Computed values

Formula, Space group, Case, Theory, Remark, Activation energy for net-transport (non-tracer) diffusion of whole formula units along the c axis at 300 °C [eV], "log10 Dc of whole formula units (Dc in cm²/s, net transport along c, not tracer) at 100 °C", "log10 Dc of whole formula units (Dc in cm²/s, net transport along c, not tracer) at 300 °C", "log10 Dc of whole formula units (Dc in cm²/s, net transport along c, not tracer) at 400 °C"
tetragonal WSi2, "I4/mmm, #139", no deviation from stoichiometry, RPBE + transition-state theory with r2SCAN vibrations, the same calculation in r2SCAN missed its lab check on diffusion in compounds; a lower path may exist; may not be converged with the cell's size, 7.90, -104.2, -67.0, -56.6